Simulation summary

Pca2_1 Hf0.5Zr0.5O2 (001) slab in vacuum (6 cation layers), polar axis c, Hf and Zr in alternate planes, with 1 × (O replaced by N on the positive face and H⁺ added on the negative face) per 26 Å² cell
functional: PBEsol on r2SCAN+rVV10 geometries
remark: not checked against measurements
γ_surf (mean of both faces, relative to the crystal and free NH3 and H2O at 0 K): 2.25 J m⁻²
total energy referenced to the monoclinic (P21/c) bulk crystal and isolated NH3 and H2O at T = 0 K: 674.7 meV per cation
E_rel of the parent crystal (reference: bulk monoclinic P21/c): 55.8 meV per cation

the reaction CH3C(C)CCH2* → CH3CC* + CH2C* on Ru/Si-terminated CsCl-type RuSi(110)
functional: harmonic transition-state theory on rev-vdW-DF2
remark: this method missed its lab check on barriers
decadic logarithm of the forward rate coefficient in s⁻¹ at 200 °C: 2.4
decadic logarithm of the forward rate coefficient in s⁻¹ at 300 °C: 4.4
decadic logarithm of the forward rate coefficient in s⁻¹ at 400 °C: 5.9
log10 of the reverse reaction rate per site in s⁻¹ at unit coverages and 300 °C: 7.2

zinc telluride, magnesium at an interstitial site
functional: DD-RSH-CAM
remark: the guest may have taken a host atom's site
closest magnesium–zinc distance, charge state 0: 2.68 Å

OH adsorbed on aminated monoclinic HfO2(001), with 3.8 bridging NH2 and 3.8 bridging OH per nm², not dissociated, surface concentration 0.95E14 cm-2
functional: r2SCAN+rVV10
remark: not checked against measurements; the surface is metastable, as it has a lower form
adsorption energy (negative if bound): -1.60 eV

wurtzite GaN alloyed with La at 8.33% of the cation sites, (0001) film biaxially strained by +3%, one Ga44La4N48 SQS, P reversal in 48 f.u., lowest path found, path unconstrained
functional: DFT-PBEsol
remark: not checked against measurements
energy barrier to polarisation reversal, ΔE_b: 71.7 meV per formula unit

reaction ScHCp2* → ScCp2* + H* on Al/Sc-terminated Al3Sc(111)
functional: r2SCAN+rVV10//rev-vdW-DF2
remark: the same calculation in rev-vdW-DF2 missed its lab check
E_a from the adsorbed reactant: 0.16 eV

amorphous InGaZnO4, O atom (bonded to 3 Ga at 1.83 to 2.11 Å), defect-free, quenched sample 1
functional: HSE06 on r2SCAN geometries
remark: such values missed their lab check; a learned potential made the glass
C_Q (e²qQ/h) of ¹⁷O: 6.21 MHz

bare Ru(0001), reaction Ru(tmm)(CO)3 → Ru(tmm)(CO)2* + CO* (Ru(tmm)(CO)3 = tricarbonyl(trimethylenemethane)ruthenium) at a full inhibitor layer of (dimethylamino)trimethylsilane (bound by SiMe3(NMe2) → SiC5H14N* + ½ H2; 1.9 per nm²), less one molecule per cell,, 1.57 nm² cell, gas at 10 Pa
functional: transition-state theory on optB88-vdW//r2SCAN+rVV10
remark: not checked against measurements; no saddle was found; the product can fall back, so it assumes a further step that takes 1 s; the products lie above the transition state; with estimated vibrations
log10 of the net turnover frequency in s⁻¹ at 150 °C, neglecting competing reactions: -2.4
log10 of the net turnover frequency in s⁻¹ at 250 °C, neglecting competing reactions: -1.9
log10 of the net turnover frequency in s⁻¹ at 350 °C, neglecting competing reactions: -1.6

amorphous SiO2 with 4.1 OH per nm², band of the O-H stretch of OH bonded to Si (one mode per cell) at the reacting site before the step O-H* + O-MoCl4* → (O)2MoCl3* + HCl (earlier: MoCl5 binds at O-H and loses Cl as HCl), 1.5 nm² cell
functional: rev-vdW-DF2
remark: such values missed their lab check in r2SCAN+rVV10; one small patch, and a learned potential made the glass
band position (harmonic approximation): 3688 cm-1

RuO4 on Cl-terminated Si0.5Ge0.5(100)-(2×1), with one Cl per dimer atom, not dissociated, surface concentration 0.82E14 cm-2
functional: RPBE-D3//r2SCAN+rVV10
remark: not checked against measurements; one random arrangement of the alloy; at best metastable, as a reacted form is lower in r2SCAN+rVV10; a bond of the surface opens
adsorption energy (negative if bound): -1.22 eV

Ge(110) with a monolayer of H (one on each outermost Ge atom), etch step (*Ge)(*GeH)GeF2 + F2(g) → (*Ge)GeF3 + *GeHF (F2 breaking the Ge-Ge chain bond; once the site has reacted with 1 HF), A_cell = 1.36 nm²
functional: r2SCAN+rVV10
zero-point energy correction to the reaction energy relative to the separated reactants: 0.07 eV

lone titanium adatom on suspended monolayer 1H-WSe2 with one oxygen dopant replacing an Se atom of the upper face
functional: rev-vdW-DF2 on r2SCAN+rVV10 geometries
remark: not checked against measurements; a trap on the path costs more to leave; from below, a trap on the path costs more to leave; assumes that the spin changes freely
activation energy for passing through the sheet from above, starting from the landing site: 2.05 eV
permeation barrier through the sheet from the lower side, relative to the adsorption site where the atom lands: 0.69 eV

a-InGaO (In:Ga = 3:1), In atom (bonded to 6 O; 3.93 Å from the defect) at interstitial H (charge +1; as a hydroxyl; nearest metals In at 2.6 Å, In at 2.7 Å, In at 2.8 Å, Ga at 2.9 Å and In at 3.5 Å)
functional: HSE06 on r2SCAN geometries
remark: such values missed their lab check, which had only other elements; a learned potential made the glass
¹¹⁵In NQCC (C_Q): -246 MHz

an isolated pair of neutral He and Au atoms, lowest electronic state found
functional: scalar-relativistic r2SCAN
ΔE from the lowest to the next-lowest electronic configuration found at R = 0.1 Å: 0.22 eV
ΔE from the lowest to the next-lowest electronic configuration found at R = 0.125 Å: 0.26 eV
ΔE from the lowest to the next-lowest electronic configuration found at R = 0.15 Å: 0.32 eV
ΔE from the lowest to the next-lowest electronic configuration found at R = 0.2 Å: 0.38 eV
ΔE from the lowest to the next-lowest electronic configuration found at R = 0.25 Å: 0.44 eV
ΔE from the lowest to the next-lowest electronic configuration found at R = 0.3 Å: 0.56 eV

OOH* → OH* + O* on W(110)
functional: harmonic transition-state theory on RPBE//rev-vdW-DF2
remark: the saddle is mainly another motion than the bond's breaking
decadic logarithm of the forward rate coefficient in s⁻¹ at 200 °C: 12.1
decadic logarithm of the forward rate coefficient in s⁻¹ at 300 °C: 12.1
decadic logarithm of the forward rate coefficient in s⁻¹ at 400 °C: 12.1
log10 of the reverse reaction rate per site in s⁻¹ at unit coverages and 300 °C: -30.1

cleavage of the free Se(CF3) cation into Se⁺ and a neutral CF3 fragment
functional: ωB97M-V//ωB97X-D3(BJ)
remark: not checked against measurements
dissociation energy at 0 K: 2.43 eV

TiN (100), bare, reaction SiMe3(NMe2) → SiMe3* + NMe2* (SiMe3(NMe2) = (dimethylamino)trimethylsilane), in-plane cell area 1.16 nm²
functional: rev-vdW-DF2//r2SCAN+rVV10
remark: r2SCAN+rVV10 missed its lab check on barriers
transition-state energy relative to the adsorbed state: 1.24 eV
saddle-point energy relative to the isolated reactants: 0.26 eV

SiHCl* → SiH* + Cl* on Mo(110)
functional: RPBE//rev-vdW-DF2
remark: not checked against measurements
ΔE_rxn (species adsorbed separately): -0.68 eV

elemental silicon, lanthanum at a substitutional site, chemical potentials referenced to the elemental phases
functional: hybrid DFT (HSE06)
remark: not converged with the cell's size; a hybrid suits this metal reservoir poorly; not checked against measurements
E_form (E_F at midgap): 2.61 eV
ground-state defect charge for E_F − E_V = E_g/2: 0.00 e
formation energy E_f of the defect with charge +1 for a Fermi level at the top of the valence band: 2.05 eV
formation energy E_f of the defect with charge 0 for a Fermi level at the top of the valence band: 2.61 eV

dissociative ionization of gaseous GeOF2 into GeF2 + O⁺ + 2 e⁻ by electron impact
functional: ωB97M-V//ωB97X-D3(BJ)
remark: not checked against measurements
E_th (thermochemical, 0 K): 16.52 eV

gaseous SiH2(OMe), name: dihydrido(methoxo)silicon
functional: binary-encounter-Bethe (BEB) theory on Hartree-Fock orbitals with an ωB97M-V threshold
remark: not checked against measurements
total electron-impact ionization cross section at 50 eV: 7.62 Å²
total electron-impact ionization cross section at 70 eV: 8.07 Å²
total electron-impact ionization cross section at 100 eV: 7.85 Å²
total electron-impact ionization cross section at 200 eV: 6.22 Å²
total electron-impact ionization cross section at 500 eV: 3.64 Å²
total electron-impact ionization cross section at 1000 eV: 2.21 Å²

a-InGaZnO (In:Ga:Zn = 2:3:1), O atom (bonded to 1 In, 1 Ga and 1 Zn; 2.74 Å from the defect) at an O vacancy holding one H (charge +1; as H on metal; the missing O was bonded to 1 In, 2 Ga and 1 Zn; nearest metals Ga at 2.0 Å, Ga at 2.2 Å, Zn at 2.2 Å, In at 2.6 Å and Ga at 2.9 Å)
functional: DFT (r2SCAN)
remark: not checked against measurements; a learned potential made the glass; includes a lasting rearrangement of the glass; without the cell's charged background, about 0.2 eV higher per unit of positive charge; with the core hole its sign may differ
O 1s XPS binding energy shift (initial-state approximation) referenced to the mean of all O sites in the defect-free film: -0.10 eV
initial-state O 1s core-level binding energy shift relative to the same atom in the defect-free structure: 0.22 eV

a-InGaZnO (In:Ga:Zn = 1:2:1), Zn atom (bonded to 4 O; 3.98 Å from the defect) at an O vacancy (charge 0; the missing O was bonded to 3 In; nearest metals In at 1.8 Å, In at 2.0 Å, In at 2.6 Å, Ga at 3.4 Å and Ga at 4.0 Å)
functional: LAK on r2SCAN geometries
remark: such values missed their lab check; a learned potential made the glass; includes a lasting rearrangement of the glass
⁶⁷Zn quadrupolar coupling constant C_Q: -24.7 MHz

Rb2LaNb2O7 (No. 63), r2SCAN-relaxed structure, c < b < a
functional: HSE06 + Boltzmann transport with a constant mean free path
remark: the same calculation in r2SCAN missed its lab check; the mean Hall coefficient's sign depends on the scattering that is assumed; may not be converged; so anisotropic that a polycrystal's value can lie far from the mean; numerically unsure, as it hardly conducts in one direction
effective carrier density derived from the magnitude of the averaged Hall coefficient at 295 K: 0.568 ×10²² cm⁻³